DFT results

compound & symmetry & functional & calculated energy gap [eV] \\
\hline
K$_{2}$TlPbBr$_{6}$ & P2$_{1}$/c, monoclinic & r²SCAN+rVV10 & 0.00 \\